First-principles data

[Sr(C2H4NO2)(H2O)7]⁺(aq) (dodecahedral, singlet, ligand bound by 1 carboxyl O; ligand, in any protonation state: glycinate) was studied in B3LYP-D4/C-PCM with no outer waters, where its r(Sr–O_carboxyl) equals 2.616 Å, its shortest bond distance between strontium and an aqua ligand equals 2.589 Å and its Sr–H2O bond length (max) equals 2.728 Å.